decomposition of surface-bound HCOOH to surface-bound HCOO and H on Ir(211) with 1.8 coadsorbed CH₂CHCH₂ per nm², 1.09 nm² surface supercell
functional: rev-vdW-DF2
remark: the barrier may be too low, as DFT didn't follow the whole path
O-H bond length in the transition state (breaking bond): 1.32 Å
imaginary frequency of the transition state (magnitude, rigid slab): 532 cm⁻¹
Bader charge on the adsorbate in the transition state (net): -0.24 e
zero-point vibrational energy correction to the forward reaction barrier: -0.15 eV

reaction CH₃* → CH₂* + H* on Al-terminated D023-ZrAl₃(110)
functional: r2SCAN+rVV10//rev-vdW-DF2
remark: not checked against measurements
reaction energy with each species adsorbed separately: -0.21 eV

ferroelectric orthorhombic HfO₂, Zr(Hf)–Ti(Hf) pair, charge -1, spin 1/2, about C1 symmetry, nucleus: Ti with 7 O at 2.03 to 2.39 Å, part of the defect and with the most spin
functional: PBEsol on HSE06 geometries
remark: the electron may be partly the host's own
∫(ρ↑ − ρ↓) dV over the atom's Voronoi cell: 0.838 electrons

SiO₂(101) (α-cristobalite, 4.9 single silanols/nm²), reaction O-SiH2(NHtBu)* + N2O → O-SiH(NHtBu)(OH)* + N2 (oxidant's insertion; following O-H* + SiH2(NHtBu)2 → O-SiH2(NHtBu)* + tBuNH2; the grafted Si is bonded to one O of the surface), 1.63 nm² surface cell
functional: transition-state theory on rev-vdW-DF2//r2SCAN+rVV10
remark: not checked against measurements; a lower path may exist
log_10 r for barrier crossing from the gas phase (r in s⁻¹ per unoccupied site, p = 1 Torr, T = 100 °C): -18.8
log_10 r for barrier crossing from the gas phase (r in s⁻¹ per unoccupied site, p = 1 Torr, T = 200 °C): -14.1
log_10 r for barrier crossing from the gas phase (r in s⁻¹ per unoccupied site, p = 1 Torr, T = 300 °C): -11.0
log_10 r for barrier crossing from the gas phase (r in s⁻¹ per unoccupied site, p = 1 Torr, T = 400 °C): -8.8
log10 k for the surface reaction of the adsorbed reactant (k in s⁻¹, 100 °C): -11.4
log10 k for the surface reaction of the adsorbed reactant (k in s⁻¹, 200 °C): -6.2

wurtzite GaN with 33.3% Gd on the cation sublattice, (0001) film, in-plane biaxial strain -1%, a single quasi-random Ga₃₂Gd₁₆N₄₈ configuration, best (lowest) unconstrained path found for reversing P in 48 f.u.
functional: LDA
remark: not checked against measurements; may be too low
transition-state energy for polarization switching, relative to the initial polar state: 52.0 meV per formula unit

amorphous As2Se3, one triplet O2 molecule, at one cell's bottleneck, centred 1.57 Å from the nearest atom of the undisturbed glass, closest contact O to As 2.91 Å
functional: rev-vdW-DF2 on r2SCAN+rVV10 geometries
remark: not checked against measurements; a learned potential made the glass; the search can miss sites where the gas takes an electron or reacts; one of the path's saddles is unconfirmed, so the barrier may be too low
bottleneck energy of the easiest permeation path through the glass, relative to the permeant in vacuum: 0.56 eV
migration barrier from the lowest-energy site to the highest saddle point on the most favorable path through the glass: 0.79 eV

ethylenediamine-assisted reaction Si(OSiH₃)₃-OH + H2O (aq, Si-O cleavage, SiO₂ cluster model), 3 additional explicit water molecules, 1 M etchant, associative mechanism
functional: B3LYP-D4/C-PCM
remark: this method missed its lab check
increase in Gibbs energy at 25 °C across the pair of points setting the barrier in ωB97M-V: 65.0 kJ mol⁻¹

the aqueous oxidation of the Ge-Si bond of Ge(OH)3-SiH3 (a cluster model of SiGe) by H2O2 with HF, 3 further explicit waters, etchant at 1 mol/L, its parts already together, multistep oxidation
functional: r2SCAN-D4/SMD//B3LYP-D4
remark: this method missed its lab check
ΔGRC relative to isolated reactants (T = 25 °C): 9.8 kJ mol⁻¹
first transition-state Gibbs energy referenced to infinitely separated reactants (silicon–fluorine bond formation and 2 hydrogen transfers, 25 °C): 35.6 kJ mol⁻¹
free energy of INT1 (bond still intact) relative to isolated reactants at 25 °C: 8.4 kJ mol⁻¹
ΔG of IM2 relative to isolated reactants at 25 °C (bond broken, vacated site empty): 3.9 kJ mol⁻¹
ΔG_IM3 relative to the separated reactants, broken bond left unreplaced, 25 °C: -16.6 kJ mol⁻¹
Gibbs energy of the fourth transition state relative to the separated reactants (Ge-O forms, O-O breaks and 2 H transfers, 25 °C): 15.8 kJ/mol

clean Cu(100) single-crystal surface, ordered monolayer of the alcohol C8H18O (R-OH → RO* + ½ H2, R = octyl), 3.94 × 10¹⁴ molecules/cm², 1 per cell
functional: rev-vdW-DF2
remark: this kind of calculation missed its lab check; such changes were mostly too negative
work function shift ΔΦ on coating: -1.52 eV

HfCp2Cl2 adsorbed on Si-terminated HfSi(210) (axes b < c < a)
functional: rev-vdW-DF2
remark: this method missed its lab check
adsorbate binding energy (negative = attractive): -1.95 eV
E_f (vs. Hf(s), CH₄(g), HCl(g), H₂(g)): 4.77 eV

amorphous Ga-Zn oxide (Ga:Zn = 2:1), Zn atom (neighbours O at 1.98, 2.00 and 2.01 Å; H at 1.63 Å; nearest metal Ga at 2.77 Å; 1.63 Å from the defect) at interstitial H (charge -1; as H on metal; nearest metals Zn at 1.6 Å, Ga at 1.8 Å, Ga at 2.9 Å, Zn at 3.1 Å and Zn at 3.2 Å)
functional: HSE06 ΔSCF on r2SCAN geometries
remark: not checked against measurements; a learned potential made the glass; usually not the lowest form at this charge; without the cell's charged background, about 0.2 eV higher per unit of positive charge
ΔEB(Zn 2p) with respect to the pristine-film Zn average: -0.13 eV

zinc-blende GaP (F-43m), vacancy of P next to interstitial H, charge 0, C2v symmetry
functional: r2SCAN
remark: the cell may be too small; may depend on the cell's size and k-points
average H–Ga bond length over 2 bonds to the defect H: 1.837 Å
total spin magnetic moment: 0 μB